Simulation summary

At the r2SCAN+SOC level, Au1 Ba1 Sn1 (P6$_3$/mmc) shows an average volume per atom of 31.9 Å^3/atom.